Computed values

r2SCAN+rVV10 shifted to the HSE06 gap run on C14H15FO3S [P-1, triclinic] finished: n_∞ = 1.72, ε_inf = 2.97, 589 nm refractive index = 1.76, birefringence in the long-wavelength limit = 0.233, birefringence at 589 nm = 0.275, Abbe no. = 23
r2SCAN shifted to the HSE06 gap run on BaC2 [C2/c, monoclinic] finished: n_∞ = 1.85, ε_inf = 3.43, 589 nm refractive index = 1.90, birefringence in the long-wavelength limit = 0.117, birefringence at 589 nm = 0.134, Abbe no. = 25
r2SCAN+rVV10 shifted to the HSE06 gap run on RhAuCl4 [C2/c, monoclinic] finished: n_∞ = 2.14, ε_inf = 4.56, 589 nm refractive index = 2.27, birefringence in the long-wavelength limit = 0.131, birefringence at 589 nm = 0.167, Abbe no. = 9.7
r2SCAN shifted to the HSE06 gap run on PaBaCsO4 [I4mm, tetragonal] finished: n_∞ = 1.89, ε_inf = 3.56, 589 nm refractive index = 1.92, birefringence in the long-wavelength limit = 0.080, birefringence at 589 nm = 0.084, Abbe no. = 42
r2SCAN+U shifted to the HSE06 gap run on SnMn2BiO6 [P1, triclinic] finished: n_∞ = 2.26, ε_inf = 5.09, 589 nm refractive index = 2.40, birefringence in the long-wavelength limit = 0.189, birefringence at 589 nm = 0.281, optical absorption edge at 1 μm⁻¹ (direct transitions only) = 2.68 eV
r2SCAN+rVV10 shifted to the HSE06 gap run on VAuO4 [Cc, monoclinic] finished: n_∞ = 2.22, ε_inf = 4.92, 589 nm refractive index = 2.34, birefringence in the long-wavelength limit = 0.542, birefringence at 589 nm = 0.649, Abbe no. = 12
r2SCAN shifted to the HSE06 gap run on Ba2As6O11 [P-1, triclinic] finished: n_∞ = 1.91, ε_inf = 3.65, 589 nm refractive index = 1.96, birefringence in the long-wavelength limit = 0.086, birefringence at 589 nm = 0.096, Abbe no. = 29
r2SCAN+rVV10 shifted to the HSE06 gap run on CeBr4 [P2/c] finished: n_∞ = 2.12, ε_inf = 4.51, 589 nm refractive index = 2.48, birefringence in the long-wavelength limit = 0.174, birefringence at 589 nm = 0.323, optical absorption edge at 1 μm⁻¹ (direct transitions only) = 2.26 eV